Simulation summary

bare TiN(100) vs. amorphous Al₂O₃ (7.2 OH nm⁻²), initial uptake of TiCl4 with no inhibitor, gas-phase precursor at a pressure of 10 Pa / transition-state theory on rev-vdW-DF2//r²SCAN+rVV10 (no better than guessing on published processes) (remark: this method missed its lab check on sticking probabilities; first steps on ideal surfaces, not a film's selectivity; one patch of a glass that a learned potential made; the slab has a lower form; this approach missed its lab check on selectivity; uptake on TiN(100) may be too high) / log10 of the uptake rate on TiN(100) over that on Al2O3 (150 °C): 0.0 / log10 of the uptake rate on TiN(100) over that on Al2O3 (250 °C): 0.1 / log10 of the uptake rate on TiN(100) over that on Al2O3 (350 °C): 0.7